Cr0.5Mn0.5B4 [Pnnm], chemically disordered alloy by r2SCAN -> mean abs. μ_spin in Cr spheres 0.26 Bohr magnetons, mean abs. μ_spin in Mn spheres 0.64 Bohr magnetons
ZnPd5P(100) slab [P4/mmm], outermost layer half a plane of Pd2Zn, subsurface Pd3P by r2SCAN -> surface energy 1.56 J/m²
Ag3Ca6Ge5(001) slab [Cm], outermost layer Ca, subsurface Ag and Ge by r2SCAN -> vacuum work function 3.22 eV
In2Ag2Se3S [C2], fluorine replacing selenium, site 2a at 0 0.76 0, in the growth that favours it most by r²SCAN+rVV10 with HSE06 band edges -> formation energy in the +1 charge state with the Fermi level at the valence band maximum 0.49 eV, formation energy in the 0 charge state with the Fermi level at the valence band maximum 1.65 eV, formation energy in the -1 charge state with the Fermi level at the valence band maximum 2.87 eV
ferroelectric orthorhombic hafnium(IV) oxide, tantalum replacing hafnium by r2SCAN (remark: some electrons of Ta_Hf(-3) may be the host's own) -> metastable charge-state transition level (-2/-3) referenced to the VBM 4.45 eV
BaCuPO4F(100) slab [P2_12_12_1], outermost layer O, subsurface O by r2SCAN -> surface energy 0.79 J/m²
Sn2Zn2AsP3 [C2], carbon replacing arsenic by HSE06 -> charge-state transition level (0/-1) referenced to the VBM 0.02 eV, charge-state transition level (0/-1) under the CBM 1.37 eV
cubic yttrium sesquioxide, zirconium replacing yttrium adjacent to an yttrium monovacancy by HSE06 (remark: the host may rearrange around Zr_Y–v_Y(+2)) -> total spin moment for q = +2 2 Bohr magnetons